Computed values

Q: What does VASP (PBEsol with hybrid band edges) give for annealed Ga-doped Ge (Ga content 10^20 cm⁻³, growth temperature 900 °C, hydrogen pressure during growth 10^0 bar, annealing temperature 725 °C) (remark: in holes, at the solubility limit)?
A: The common logarithm of the doping limit per cubic centimetre is 20.67.